Calculated properties

Compound  System  Method  Remark  Shortest F–Zn bond length to the surface [Å]  max. F-Zn bond length (adsorbate-substrate) [Å]  Perpendicular height above the outermost heavy atom of the adsorbate-free substrate [Å]
clean amorphous InGaZnO4 surface  F atom (bonded to 2 Zn of the surface) of reacted F2 (split into F (on Ga and Zn) and F (on Zn)), coverage 0.86 per nm²  r2SCAN+rVV10  one small patch, and a learned potential made the glass; other products may be lower  1.93  2.10  -2.0